N12-SX predicts that InGa5Al4P6Sb4 in C2 (remark: doubtful: it includes the strain energy of another functional's geometry) has an energy of mixing from In3Al2P3Sb2 and Ga3Al2P3Sb2 in the Imm2 structure of -0.006 meV/atom.
PBEsol+D3(BJ) gives InGa2Al2P3Sb2 in C2 (remark: doubtful: it includes the strain energy of another functional's geometry) an energy of mixing from In3Al2P3Sb2 and Ga3Al2P3Sb2 in the Imm2 structure of 2.853 meV/atom.